formula & symmetry & system & theory & remark & result \\
\hline
the gas-phase dissociative electron attachment e⁻ + CH2(SiH3)2 → SiH3CHSiH3⁻ + H & - & parent molecule: 1,3-disilapropane & ωB97M-V//ωB97X-D3(BJ) & not checked against measurements & reaction threshold energy from thermochemistry at 0 K 2.35 eV \\
an isolated pair of neutral K and Ti atoms & - & lowest electronic state found, the interaction energy over the bare nuclei's repulsion & scalar-relativistic r²SCAN & not checked against measurements; r2SCAN's free Ti atom has a configuration that isn't the lowest in CCSD(T) & screening function at an interatomic distance of 2.4 Å 8.46e-05; screening function at an interatomic distance of 2.6 Å -6.5e-05; screening function at an interatomic distance of 2.8 Å -0.000176 \\
HfSiO$_{4}$ & I4$_{1}$/amd, No. 141 & boron atom occupying a hafnium lattice site, Δμ$_{i}$ = 0 for all elements, relative to the elemental phases & DFT-HSE06 & a hybrid suits this metal reservoir poorly; not checked against measurements & E$_{form}$ (E$_{F}$ at midgap) 8.14 eV; q minimizing the formation energy E$_{f}$(q) at E$_{F}$ = E$_{g}$/2 above the VBM -1 e; E$_{f}$(q = +3, E$_{F}$ = E$_{VBM}$) 7.64 eV; E$_{f}$(q = +2, E$_{F}$ = E$_{VBM}$) 8.28 eV; E$_{f}$(q = +1, E$_{F}$ = E$_{VBM}$) 9.03 eV; E$_{f}$(q = -1, E$_{F}$ = E$_{VBM}$) 11.75 eV \\
amorphous Al$_{2}$O$_{3}$ surface bearing 7.2 OH groups per nm² & - & reaction O-H* + AlMe2(OiPr) → O-AlMe2* + iPrOH (AlMe2(OiPr) = isopropoxodimethylaluminium) at a full inhibitor layer of bis(dimethylamino)dimethylsilane (bound by SiMe2(NMe2)2 + H* → SiC4H12N* + C2H7N; 1.8 per nm²), less one molecule per cell,, 1.11 nm² surface unit cell, gas-phase pressure of 10 Pa & transition-state theory on optB88-vdW//r²SCAN+rVV10 & not checked against measurements; one patch of a glass that a learned potential made; the slab has a lower form; with estimated vibrations & log10(r$_{net}$ / s⁻¹) per site at 150 °C, competing reactions neglected 2.3; log10(r$_{net}$ / s⁻¹) per site at 250 °C, competing reactions neglected 4.3; log10(r$_{net}$ / s⁻¹) per site at 350 °C, competing reactions neglected 4.3 \\
single Ru atom on S-deficient freestanding monolayer GaS, one S atom removed from the top surface & - & - & r²SCAN+rVV10 & this method missed its lab check; the highest hop lies on one face, not in the crossing & relative energy of the permeation transition state (reference: isolated atom) -1.59 eV; formation energy of the pass-through transition state, referenced to bulk Ru 5.08 eV; energy relative to an adatom on the pristine sheet at the transition state for passing through -0.09 eV \\
the reaction IrHF5* + H* → IrF5* + H2* on Ir(111) & - & - & optB88-vdW//rev-vdW-DF2 & this method puts whole depositions too far uphill & reaction energy for separately adsorbed reactants and products 0.29 eV \\
180° polarization domain wall on the (010) plane of orthorhombic Hf$_{0.500}$Zr$_{0.500}$O$_{2}$ (space group No. 29, Pca2_1) & - & tetragonal order parameter reversed, polar layers in phase, local symmetry Pbca, one randomly generated arrangement with 168 sites & PBEsol on r²SCAN+rVV10 geometries & not checked against measurements & domain wall formation energy (DWE) -21 mJ/m²; mean barrier for the wall to move one step, held flat (with oxygen staying in its cation tetrahedron) 529 mJ/m² \\
amorphous Ga-Zn-O with Ga:Zn = 2:1 & - & Ga atom (neighbours O at 1.82, 1.85, 1.85 and 1.87 Å; nearest metal Ga at 3.03 Å; 2.55 Å from the defect) at interstitial H (charge 0; as H on metal; nearest metals Zn at 1.7 Å, Ga at 1.9 Å, Ga at 2.6 Å, Zn at 2.8 Å and Ga at 3.4 Å) & HSE06 on r²SCAN geometries & a learned potential made the glass; the structure isn't a minimum in HSE06; this method's Ga and In couplings were 30 to 70% too small in two measured radicals; the isotropic part lacks core polarization; this form is never the stable one in HSE06 & a$_{iso}$ for ⁶⁹Ga -28.7 MHz; ⁶⁹Ga principal hyperfine coupling (smallest in magnitude) -28.0 MHz; intermediate-magnitude principal component of the gallium-69 hyperfine interaction -28.9 MHz; largest-magnitude principal component of the gallium-69 hyperfine interaction -29.2 MHz \\
*CHOH → *HCO + *H over Mo(111) & - & - & harmonic transition-state theory on rev-vdW-DF2 & this method missed its lab check on barriers & log10 of the rate constant of the forward reaction in s⁻¹ at 200 °C 11.0; log10 of the rate constant of the forward reaction in s⁻¹ at 300 °C 11.4; log10 of the rate constant of the forward reaction in s⁻¹ at 400 °C 11.7; log10(k$_{rev}$/s⁻¹) at 300 °C, per site at unit coverages 2.4 \\
oxygen vacancy in amorphous mixed Ga–Zn oxide, metal ratio Ga:Zn = 1:2 & - & site average & DFT-r2SCAN & a learned potential made the glass; not checked against measurements & minimum one-hop energy barrier for vacancy migration, charge +2 0.73 eV \\
formation of CH$_{3}$O* and H* from CH$_{3}$OH* on the Ru(0001) slab with EtCp preadsorbed at a surface density of 1.3 nm⁻² & - & A = 1.59 nm² & rev-vdW-DF2 & this method missed its lab check on clean surfaces' barriers & activation energy from the adsorbed reactant 0.54 eV; transition-state energy relative to the separately adsorbed products 1.17 eV \\
amorphous HfO$_{2}$ with a surface F density of 6.7 nm⁻² & - & reaction BuSH → SBu* + H* (by S-H scission; BuSH = butanethiol), 1.19 nm² surface unit cell, gas-phase pressure of 10 Pa & transition-state theory on r²SCAN+rVV10 & this method missed its lab check on sticking probabilities; includes a rearrangement of the surface; one patch of a glass that a learned potential made; the product can fall back, so it assumes a further step that takes 1 s; the slab has a lower form; with estimated vibrations & log10(r$_{net}$ / s⁻¹) per site at 150 °C, competing reactions neglected -10.6; log10(r$_{net}$ / s⁻¹) per site at 250 °C, competing reactions neglected -10.0; log10(r$_{net}$ / s⁻¹) per site at 350 °C, competing reactions neglected -10.6; log10(r$_{net}$ / s⁻¹) per site at 450 °C, competing reactions neglected -11.1 \\